Calculated properties

With HSE06-D3(BJ)//r2SCAN+rVV10 with a CCSD(T) cluster correction, we obtain for the reaction H2(g) + F* → H* + HF(g) (exchange with a surface group; the two bonds swap partners) at a surface Si atom on F/Si(111) (1.15 nm² slab cell) (remark: not checked against measurements) a binding energy before reaction (negative if bound) of -0.04 eV, a reaction energy after desorption of the gaseous product, relative to the separated reactants of 0.82 eV, an energy change from separated reactants to products still adsorbed on the surface of 0.66 eV and a desorption energy of the gas-phase product of 0.16 eV.
Calculations on the aqueous cleavage of the Si-O bond of Si(NH2)2(OH)-OSiH3 (a cluster model of silicon oxynitride) by HF2⁻ (3 further explicit waters, etchant at 1 mol/L, associative path) with LC-ωPBE-D3(BJ)/SMD//B3LYP-D4 (remark: this method missed its lab check; the change with temperature is unreliable; probably overstates the barrier, as another protonated group would leave first) yield a base-10 logarithm of the per-bond Eyring rate in s⁻¹ at 80 °C and an etchant concentration of 1 mol L⁻¹ of 1.6.
Calculations on tetragonal P42/nmc HfO2 (at the equilibrium lattice parameters) with r²SCAN yield a shortest lattice parameter of the pseudocubic cell of 5.058 angstrom, an intermediate pseudocubic lattice constant of 5.058 angstrom and a largest pseudocubic lattice parameter of 5.201 angstrom.
With scalar-relativistic CCSD(T), we obtain for a pair of neutral Ru and Os atoms in vacuum (lowest electronic state found, unrestricted calculation) (remark: unlike r2SCAN's) a 2M_S at R = 1.6 Å of 0.00, a 2M_S at R = 1.8 Å of 0.00 and a 2M_S at R = 2 Å of 0.00.
Calculations on an O atom (bonded to 2 In, 1 Ga and 1 Zn; 2.70 Å from the defect) at an O vacancy holding two H (charge 0; as two H on metals; the missing O was bonded to 2 In and 1 Ga; nearest metals Ga at 1.8 Å, In at 2.3 Å, In at 2.4 Å, Ga at 3.2 Å and Ga at 3.4 Å) in low-density non-crystalline InGaZnO4 (mass density 5.24 g/cm³) with r²SCAN (remark: such values missed their lab check; a learned potential made the glass) yield a ¹⁷O quadrupolar coupling constant C_Q of 2.60 MHz and an EFG asymmetry parameter η of 0.12.
With r2SCAN+rVV10, we obtain for MoCl5 adsorbed on hydroxylated α-cristobalite SiO2(101) (4.9 single silanols/nm²) (lateral cell area: 1.63 nm²) (remark: not checked against measurements; includes a surface proton's move) a molecular adsorption energy, E(surface + molecule) − E(surface) − E(molecule) of -1.05 eV.
With RPBE on rescaled r2SCAN geometries, we obtain for the B-N pair (interstitial B and interstitial N) in Cu (Fm-3m) (108-site supercell) (remark: not checked against measurements; the lone B has another site of nearly the same energy) an Eb of the most stable configuration found (Eb > 0 for attraction) of 0.547 eV.
With RPBE on rescaled PBEsol geometries, we obtain for the (557) surface plane of Al (Fm-3m) (non-reconstructed, misoriented from the (111) plane) (remark: not checked against measurements) a surface energy γ of 0.82 J/m². In the lab, Al (Fm-3m) shows a mean surface energy of 1.1 J/m² (300 K, approximate).